1. Zr3Ta2C5 [C2/m], (100) surface, 4.7 Å film: PBEsol DOS within ~0.2 eV of E_F 0.925 states/eV per atom